β-SiC, Cl_C defect, q = +2, 1 unpaired spin, defect density 1e20 cm⁻³, without phonon-carrier scattering / PBEsol (partly with r2SCAN force constants) + T-matrix and Boltzmann transport (remark: the same calculation in r2SCAN missed its lab check on dopants that give free carriers; the defect's scattering is probably a little low; leaves out scattering by the defect's spin or reorientation; may not be converged in the phonon mesh; from a small supercell, whose images affect the defect strongly) / phonon thermal conductivity k_ph at 300 K for a Casimir length of 20 nm 28.1 W/mK / phonon thermal conductivity k_ph at 300 K for a Casimir length of 100 nm 59.2 W/mK / phonon thermal conductivity k_ph at 300 K for a Casimir length of 1000 nm 105 W/mK